Calculated properties

YAl3 in R-3m; r2SCAN; volume 19 Å³/atom
MgTaVO2F8 in Cm; GW (G0W0@r²SCAN); calculated smallest direct gap 6.457 eV
Mg2C3 in Pnnm, shear strain of +2.25% between the [001] and [010] directions; r2SCAN; calculated smallest direct gap 2.986 eV
Ag2ScBSe4 in I-4; r2SCAN; density 5.238 g/cm³; mean distance to the nearest neighbour 2.285 Å; lattice constant a 5.795 Å; lattice constant c 11.09 Å; mean distance from the Sc site to its 4 nearest neighbours 2.573 Å
ordered Hg0.5Cd0.5Se in Pmc21; PET-OMat-S (machine-learned potential) (remark: without LO-TO splitting); highest zone-center phonon 175 cm-1
Hf2ZrRh in P4/mmm; HSE06; calculated band gap 0.0 eV
ilmenite-type MgTiO3, uniaxial [1-100] strain of -3.6%, laterally clamped; DD-PBE0; calculated smallest direct gap 5.875 eV [observed: unstrained MgTiO3 (R-3): band gap 3.7 eV (298 K)]
AgCu2Cl4 in I-4; GFN1-xTB (tight binding); bulk modulus 17 GPa
MgSb2F8 in C2/m; HSE06+D3(BJ); volume 14 Å³/atom
InGaNBi in P3m1; HSE12s; density of states within about 0.2 eV of the Fermi level 0.179 states/eV per atom; shear modulus (Hill average) 14.60 GPa; Young's modulus (Hill average) 38.77 GPa; elastic constant C11 109.3 GPa; elastic constant C12 38.89 GPa; elastic constant C13 5.38 GPa
B-Ta2O5 in C2/c, -0.5% biaxial strain in the (001) plane; HSE06; calculated band gap 4.8 eV [observed: unstrained Ta2O5 (phase not stated): band gap 3.9 eV]
wurtzite ZnTe in P63mc, shear strain of +3.38% between the [1-100] and [11-20] directions; BLYP; energy relative to the unstrained cell 2.287 meV/atom; shear stress 0.703 GPa
ScNi4Ag in F-43m, constrained to the NdNi4Ag lattice; HSE06; density of states within about 0.2 eV of the Fermi level 0.426 states/eV per atom
Rb2MnSnS4 in I-42m; MACE-MPA-0 (machine-learned potential); formation energy -0.8 eV/atom
KNaOsO4 in I-4; MACE-MPA-0 (machine-learned potential) (remark: doubtful: it relaxed to a cell whose proportions differ from the given one's by over 8%; without LO-TO splitting); highest zone-center phonon 863 cm-1
BaCa in Cmmm; PBEsol (remark: without LO-TO splitting); highest zone-center phonon 123 cm-1
Sc4S3O4 in Amm2; SevenNet-0+D3(BJ) (machine-learned potential); shear modulus (Hill average) 46.15 GPa; Young's modulus (Hill average) 120.7 GPa; Poisson's ratio (Hill average) 0.308; longitudinal speed of sound in a polycrystal 6.742 km/s; transverse speed of sound in a polycrystal 3.550 km/s; elastic Debye temperature 490.1 K
PbH2CdO2Cl2 in P3m1; PBEsol (remark: without LO-TO splitting); highest zone-center phonon 3561 cm-1
Hf2TiGeC4 in P3m1; PET-MAD-S 1.6 (machine-learned potential); bulk modulus 150 GPa
KGaAsH in P3m1; evGW0@r²SCAN; calculated smallest direct gap 2.327 eV
NaBiSSe in R3m; PET-OMAD-S (machine-learned potential); volume 25 Å³/atom
RbCd4P2As in R-3m; PBEsol; formation energy -0.2 eV/atom
Sn3Ge2Si in P3m1; LDA; density of states within about 0.2 eV of the Fermi level 0.034 states/eV per atom
HgCu in R-3m; r2SCAN; density of states within about 0.4 eV of the Fermi level 0.251 states/eV per atom; highest zone-centre vibration of the computed cell 138.6 cm⁻¹